Computed values

| compound | symmetry | system | method | remark | result |
|---|---|---|---|---|---|
| sinoite (Si2N2O) | - | Co substitutional on Si, charge +1, spin 3, about C1 symmetry, nucleus: Co with 1 O at 1.74 Å and 3 N at 1.80 to 1.91 Å, part of the defect and with the most spin | DD-PBE0 on HSE06 geometries | - | ∫(ρ↑ − ρ↓) dV over the atom's Voronoi cell 3.124 electrons |
| the gas-phase dissociative electron attachment e⁻ + P(NHMe)3 → P(NHMe)2⁻ + NHMe | - | - | PBE0-D3(BJ)//ωB97X-D3(BJ) | not checked against measurements | reaction threshold energy from thermochemistry at 0 K 2.69 eV |
| amorphous In-Ga oxide (In:Ga = 1:1) | - | O atom (bonded to 1 In and 2 Ga; 2.48 Å from the defect) at an O vacancy holding one H (charge -1; as H on metal; the missing O was bonded to 2 In and 1 Ga; nearest metals Ga at 1.5 Å, In at 1.8 Å, In at 2.3 Å, Ga at 3.0 Å and Ga at 3.3 Å) | HSE06 on r2SCAN geometries | such values missed their lab check; a learned potential made the glass; it may ionize in a larger cell; metals trap two of the electrons, and in HSE06 such forms are almost never as stable as charge +1 | ¹⁷O C_Q 4.15 MHz |
| clean (001)-oriented C54 TiSi2 surface | - | S atom (bonded to 2 Si and Ti of the surface) of reacted SF4 (split into S (on Si and Ti), 3 × F (on Ti) and F (on Si and Ti)), 0.64 nm⁻² coverage | PBEsol ΔSCF on r2SCAN+rVV10 geometries | not checked against measurements; the thin slab distorts; the surface is metastable, as it has a lower form; other products may be lower | EB(S 2p3/2) + Φ(adsorbate-free surface) − EB(S 2p3/2 of S bonded to 4 F in gas-phase SF4) -10.98 eV |
| aqueous ligand substitution [Co(C2H8N2)(H2O)4]³⁺ + C2H8N2 → [Co(C2H8N2)2(H2O)2]³⁺ + 2 H2O | - | ligand, in any protonation state: ethylenediamine | ωB97M-V/SMD//B3LYP-D4 with 12 explicit outer waters | this method missed its lab check; the method's mean absolute error on like measurements is 2.5 log units; a structure keeps a stray imaginary mode | log10 K_assoc at T = 25 °C 19.1; standard Gibbs energy of reaction (ΔrG°) at 25 °C -109.0 kJ mol⁻¹ |
| amorphous In-Zn oxide (In:Zn = 5:1) | - | Zn atom (neighbours O at 2.02, 2.03, 2.05, 2.08 and 2.12 Å; nearest metal Zn at 2.92 Å; 3.69 Å from the defect) at interstitial H (charge +1; as a hydroxyl; nearest metals In at 2.7 Å, Zn at 2.7 Å, In at 2.8 Å, In at 2.9 Å and In at 3.2 Å) | r2SCAN ΔSCF | not checked against measurements; a learned potential made the glass; includes a lasting rearrangement of the glass; without the cell's charged background, about 0.2 eV higher per unit of positive charge | Zn 2p XPS binding energy shift vs. the mean over Zn atoms in the defect-free film -0.36 eV |
| Al(CH3)3 adsorbed on Al-terminated RuAl(100) precovered with 14.9 F per nm² | - | periodic surface cell of 1.07 square nanometres | RPBE//rev-vdW-DF2 | the same calculation in rev-vdW-DF2 missed its lab check on clean surfaces; the surface itself rearranges | adsorbate binding energy (negative = attractive) -0.02 eV |
| SiH2CH3 adsorbed on Co/Si-terminated CoSi(100) precovered with 3.2 Me-amd per nm² | - | 1.56 nm² cell, Me-amd: N,N'-dimethylacetamidinate | RPBE//rev-vdW-DF2 | the same calculation in rev-vdW-DF2 missed its lab check on clean surfaces; the layer has a lower arrangement that the search missed | energy of formation from CH4(g), SiH4(g) and H2(g) 1.24 eV |
| α-cristobalite SiO2(101) with 4.9 single silanols per nm² | - | etch step (*NH)SiF(CH3)2 + HCl(g) → *NH2 + SiClF(CH3)2(g) (HCl breaking the last Si-N back bond), 1.63 nm² cell | RPBE//r2SCAN+rVV10 | not checked against measurements; a proton is already shared or passed in the adsorbed state | reactant adsorption energy (negative if bound) -0.24 eV |
| Cl-Si(100) surface (2×1, 1 Cl on each dimer atom) | - | etch step ClF(g) → Cl (on the site's neighbour Si and a further Si) + F (on the site's own Si), with the surface's Si-Si parted, and Si-Cl formed (the first reaction of ClF near the Si-Si dimer bond of (*Si)2(*SiCl)SiCl), lateral cell size: 1.18 nm² | HSE06-D3(BJ)//r2SCAN+rVV10 | not checked against measurements | reactant adsorption energy (negative if bound) -0.17 eV |
| rutile (TiO2) | - | defect pair of an Al substitutional on Ti and H at an interstitial site, charge -1, spin 1/2, about C1 symmetry, nucleus: Ti with 6 O at 1.97 to 2.04 Å, with the most spin | HSE06 | hardly checked against measurements for such a metal; much of the isotropic part may be the PAW potential's error; the orbital term is left out, and may be large | smallest-magnitude principal value of the ⁴⁷Ti hyperfine tensor 11.2 MHz; principal value of A(⁴⁷Ti) with the second-largest magnitude 21.3 MHz; ⁴⁷Ti principal hyperfine coupling constant (largest in magnitude) 56.5 MHz; core-polarization contribution to the ⁴⁷Ti isotropic hyperfine coupling 48.1 MHz |
| zinc-blende ZnS(110), with one H2S for each top Zn, a third of them split into SH and H | - | band of the free S-H stretch of hydrogen-bonded SH2 bonded to Zn (one mode per cell) at the reacting site before the step S-H* + HfCl4 → S-HfCl3* + HCl, 1.2 nm² cell | rev-vdW-DF2 | - | band position (harmonic approximation) 2539 cm^-1 |
| ligand-exchange intermediate for NbHF4(g) + BH3(g) → NbH2F3(g) + BH2F(g) | - | singlet spin state, old bonds retained alongside the new | PW6B95-D3(BJ)//ωB97X-D3(BJ) | not checked against measurements | enthalpy change from the free reactants at 298 K -75.2 kJ mol⁻¹ |
| wurtzite AlN | - | defect pair of a Ti substitutional on Al and an Y substitutional on Al, charge -1, spin 1, about Cs symmetry, nucleus: Al with 4 N at 1.85 to 1.92 Å, 2.87 Å from the atom with the most spin, mean of 2 alike | PBEsol on HSE06 geometries | the isotropic part lacks core polarization | isotropic component of the aluminum-27 hyperfine interaction 7.69 MHz; ²⁷Al dipolar hyperfine coupling b (A∥ = a_iso + 2b) 0.45 MHz |
| gas-phase dissociative ionization e⁻ + V(SiMe3)Cl3 → V(SiMe3)Cl2 + Cl⁺ + 2 e⁻ | - | - | PBE0-D3(BJ)//ωB97X-D3(BJ) | not checked against measurements | reaction threshold energy from thermochemistry at 0 K 16.59 eV |
| Ruddlesden-Popper phase Ca4Ti3O10 | - | (001) thin film, 0% in-plane biaxial strain, P21/c, ideal Ruddlesden-Popper setting with a ≤ b | PBEsol on r2SCAN+rVV10 geometries | this method missed its lab check; the Ruddlesden-Popper cell can't hold tilts that may lower it | a-axis high-frequency permittivity ε∞ 5.72; high-frequency relative permittivity ε∞ in the b direction 5.72; electronic (ion-clamped) permittivity along c 5.51 |
| molybdenite (MoS2) | P63/mmc | defect pair of a N substitutional on S and a W substitutional on Mo, 2H polytype, at the measured lattice, charge -1, atom: Mo with 1 N at 2.03 Å and 5 S at 2.41 to 2.42 Å, 2.0 Å from the defect | r2SCAN ΔSCF | such values missed their lab check, which had only other elements | Mo 3d core-electron binding energy shift (ΔCEBE) relative to the pristine lattice -0.39 eV; initial-state contribution to the Mo 3d core-level shift relative to the perfect crystal -0.42 eV; final-state relaxation contribution to the Mo 3d BE shift from the perfect-lattice value 0.03 eV |
| alpha-GaN | - | defect pair of a Li substitutional on Ga and a Sc substitutional on Ga, charge -2, atom: N with 2 Ga at 1.87 Å, 1 Sc at 1.98 Å and 1 Li at 2.04 Å, 2.0 Å from the defect | PBEsol ΔSCF on r2SCAN geometries | such values missed their lab check | N 1s core-electron binding energy shift (ΔCEBE) relative to the pristine lattice -2.11 eV |
| Sr5Ti4O13 in the Ruddlesden-Popper structure with potassium on strontium sites and tantalum on titanium sites (2 K and 2 Ta in 2 formula units) | - | most favorable arrangement found, C2 symmetry, no external stress | PBEsol | not checked against measurements | lowest Γ-point optical phonon frequency (44-atom cell, no LO-TO splitting) 28 cm^-1; frequency of the highest zone-center optical mode (44 atoms per cell, no LO/TO splitting) 861 cm^-1 |
| Ti diffusion along the Σ5 (001) twist grain boundary in bcc Mo | - | - | RPBE | the same calculation in r2SCAN missed its lab check | segregation energy relative to the most stable site in bulk Mo (negative = favourable) 0.12 eV |
| polar o-ZrO2 co-doped with cation-site Al (3.12%) and anion-site H (1.56%) | - | zero stress, single Zr31AlO63H SQS, single domain, axis 1 ∥ long axis, axis 3 ∥ P (fluorite reference) | r2SCAN+rVV10 | not checked against measurements | e33 -1.82 C m⁻²; e31 -1.75 C m⁻²; e32 -1.93 C m⁻²; e15 -0.28 C m⁻²; e24 0.74 C m⁻² |
| surface step H2O* + I* → HI* + OH* on the Si/Ti-terminated (0001) face of Ti5Si3 | - | - | RPBE//rev-vdW-DF2 | the program warned about an electronic state; only an estimate, as no saddle converged | activation barrier with respect to the separately adsorbed reactants 1.55 eV |
| polar orthorhombic HfO2 (space group 29) with cation-site In at 6.25% and compensating O vacancies on 1.56% of the O sublattice | - | film orientation (111), biaxial strain -2%, one Hf30In2O63 SQS, switching path: uniform, polar ↔ spacer layer swap | HSE06 on r2SCAN+rVV10 geometries | - | calculated band-gap energy (at the transition state) 5.24 eV |
| interstitial H near the interface of Si2N2O on Si(001) | - | 4.5 Å into the amorphous Si2N2O from interface 2, bonded to 1 N at charge +1, bonded to 1 N at charge -1 | HSE06 | one site in one model; its rebonding leaves an atom further out short of a bond; the H stays a proton, with its electrons on the stack's own atoms; its depth differs with its charge; this method missed its lab check | effective correlation energy U for defect charge q = 0 -4.68 eV |